DFT results

When Rb3Li3ZnCd2S6 (F222, No. 22) is calculated with PET-MAD-S 1.6 (machine-learned potential), the shear sound speed (polycrystalline) is 2.075 km s⁻¹ and the Debye temperature from elastic wave velocities is 239.8 K.

We ran DFT-PBEsol on AlGaBi2O8 (Immm) and found that its shear sound speed (polycrystalline) is 3.261 km s⁻¹ and its Debye temperature from elastic wave velocities is 479.4 K.